Computed values

| Compound | Space group | Method | Formation energy per atom [eV/atom] |
|---|---|---|---|
| Sc2MoB6 | No. 166 | DFT-PBE | -0.84 |
| kesterite Cu2ZnSiS4 | No. 82 | DFT-r2SCAN | -0.68 |